Compound	Space group	Functional	E$_f$ [eV atom⁻¹]
LiMgNaSiTe$_4$	Pc	r2SCAN+rVV10	-0.7
KNi$_2$P$_3$Te$_2$Zr$_4$	R$\bar{3}$m	DFT (r2SCAN)	-1.3
CdCo$_2$Pt$_3$	P4/mmm	DFT (r2SCAN)	-0.2
KO$_3$Sb	Pm$\bar{3}$m	DFT (r2SCAN)	-1.7
AgCo$_2$Se$_4$	C2/m	r2SCAN+rVV10	-0.3
AlGaO$_3$	R32	DFT (r2SCAN)	-2.7
FeGeK$_2$O$_9$Si$_2$	P$\bar{1}$	r2SCAN+U	-2.3
Ta4Mo3Te14	P-62c	r2SCAN+rVV10	-0.3
Be$_8$Ge$_7$P$_{16}$Ti	P$\bar{4}$	r2SCANh	-0.4
Hf$_4$Po$_2$Ti	I4/mmm	r2SCAN+D4	-0.3
Ag$_{16}$BaIn$_{16}$S$_{15}$Se$_{16}$	P2	HSEsol	-0.5
Mg2PtO4	I-42d	DFT (r2SCAN)	-2.0
Al$_3$Co$_4$LuY$_4$	Pmc2$_1$	DFT (r2SCAN)	-0.2
Al$_3$GaOs$_2$	C2	DFT (r2SCAN)	-0.5
Ag$_2$O$_{12}$SrV$_4$	P4/nbm	DFT (r2SCAN)	-2.3
Cd$_2$LiTe$_4$Tl	I$\bar{4}$2m	r2SCAN+rVV10	-0.5
B$_3$Hf$_2$Pb	P$\bar{6}$m2	DFT (r2SCAN)	-0.8
Al$_3$Cs$_2$Sb$_2$Zr$_{11}$	I4/mmm	DFT (r2SCAN)	-0.4
TaWCN	Cm	DFT (r2SCAN)	-0.7
O$_{48}$SnTi$_{16}$Zn$_{15}$	R3	r2SCANh	-2.7
Cu$_6$NaO$_8$	Fm$\bar{3}$m	r2SCAN+U	-0.7
CsLi$_3$O$_{10}$Si$_4$	C2/m	r2SCAN+rVV10	-2.9
Al$_2$O$_4$Sn	Ama2	r2SCANh	-2.7
BBiO$_5$Te	P$\bar{1}$	DFT (r2SCAN)	-1.5